Calculated properties

According to rev-vdW-DF2 on r2SCAN+rVV10 geometries, one CO molecule in normal-density SiO2 continuous random network generated by bond switching (remark: not checked against measurements; the glass is a bond-switching model) has a barrier to permeation (highest point of the easiest path through the glass, relative to the free gas, median over 5 cells) of 0.76 eV and a barrier to diffusion (highest point of the easiest path through the glass, relative to the lowest site, median over 5 cells) of 0.99 eV.